Simulation summary

Sn2GaAu2 (Cmc21) (uniaxial strain ε = +2.4% along [010]) was studied in MACE-MPA-0 (machine-learned potential), where its energy relative to the unstrained cell equals 1.594 meV/atom and its uniaxial stress, positive in tension equals 0.858 GPa.
Within rev-vdW-DF2, W2TiS5Te (Cm) (-0.5% biaxial strain in the (001) plane) is found to have an energy relative to the unstrained cell of 0.348 meV/atom and a mean in-plane stress, positive in tension of -0.575 GPa.
Within PET-OMAD-S (machine-learned potential), chalcopyrite silver aluminium sulfide ([110]–[001] shear strain: +3%) is found to have an energy relative to the unstrained cell of 1.312 meV/atom and a shear stress of 0.690 GPa.
Within SevenNet-l3i5 (machine-learned potential), SnSb3 (R-3m) (+2% uniaxial strain along [11-20], other dimensions held) is found to have an energy relative to the unstrained cell of 2.112 meV/atom and a uniaxial stress, positive in tension of 1.058 GPa.
ordered Pd5Se0.5S3.5 (P1) (uniaxial strain ε = +2% along [010]) was studied in PET-OMat-S (machine-learned potential), where its energy relative to the unstrained cell equals 1.458 meV/atom and its uniaxial stress, positive in tension equals 1.431 GPa.
Ga5IrZr (P4/mmm) (+1% equibiaxial strain in (001)) was studied in MACE-MPA-0 (machine-learned potential), where its energy relative to the unstrained cell equals 1.715 meV/atom and its mean in-plane stress, positive in tension equals 1.565 GPa.
Within EAM (force field), Cu2AgNi (P2/m) (-1% equibiaxial strain in (100)) is found to have an energy relative to the unstrained cell of 1.468 meV/atom and a mean in-plane stress, positive in tension of -1.817 GPa.
Within DFT-r2SCAN, Cu4PdSr (P-6m2) (biaxially strained by +1.5% in the (0001) plane, cell otherwise fixed) is found to have an energy relative to the unstrained cell of 4.029 meV/atom and a mean in-plane stress, positive in tension of 2.845 GPa.
Within CHGNet 0.3.0 (machine-learned potential), CuMnSc2Si4 (Amm2) (biaxially strained by +2.4% in the (001) plane, cell otherwise fixed) is found to have an energy relative to the unstrained cell of 12.70 meV/atom and a mean in-plane stress, positive in tension of 5.492 GPa.
Within DFT-PBEsol, D019 SnTi3 (P63/mmc) (-2% equibiaxial strain in (0001)) is found to have an energy relative to the unstrained cell of 12.00 meV/atom and a mean in-plane stress, positive in tension of -5.458 GPa.
Within r2SCAN+D3(BJ), TaWS2Te2 (P3m1) (-3.6% biaxial strain in the (0001) plane) is found to have an energy relative to the unstrained cell of 27.07 meV/atom and a mean in-plane stress, positive in tension of -5.382 GPa.
Within HSE12, Ni5IrTaTi (Pmm2) (biaxially strained by -1.5% in the (010) plane, cell otherwise fixed) is found to have an energy relative to the unstrained cell of 9.926 meV/atom and a mean in-plane stress, positive in tension of -9.163 GPa.